DFT results

C16Co2F24Se8 (P-1), on the lattice of C16Co2F24S8; PBEsol+DMFT; largest screened d-shell local moment in the paramagnetic phase: 0.286 μ_B; maximum equal-time d-shell moment: 1.355 μ_B